When a surface W atom (bonded to H and 10 W, and to Si of the adsorbate; 0.1 Å above the adsorbate-free surface's top heavy atom; one of 6 alike) beside intact adsorbed trisilylamine on clean W(110) surface (surface concentration Γ = 0.88 nm⁻²) is calculated with r2SCAN+rVV10 (remark: partly dissociated, with a bond stretched by over 18%; at best metastable, as a reacted form is lower), the W-H bond distance is 1.82 Å, the d_min(W–W) is 2.70 Å, the length of the longest tungsten–tungsten bond is 3.19 Å and the substrate–adsorbate bond distance d(W–Si) is 2.57 Å.